{"compound": "an O vacancy with added H near the interface of amorphous SiO2 on amorphous InGaZnO4 (model 2)", "system": "6.6 Å into the amorphous InGaZnO4 from interface 1", "method": "TASK", "remark": "one site in one model; one charge is only metastable; the passivant doesn't stay bonded at the defect; includes a wider rearrangement of the stack; its depth differs with its charge; the same calculation in HSE06 missed its lab check", "defect level (+3/+2) above E_V of a-InGaZnO4 [eV]": 3.48}
{"compound": "V_O with 2 N substituting for 2 adjacent O, near the amorphous Al2O3/amorphous InGaZnO4 interface", "system": "0.7 Å into the amorphous InGaZnO4 from interface 2", "method": "hybrid DFT (HSE06)", "remark": "one site in one model; one charge is only metastable; the glass itself may hold the carrier; includes a wider rearrangement of the stack; an unsure charge correction; this method missed its lab check", "defect level (+3/+2) above E_V of a-InGaZnO4 [eV]": 2.63}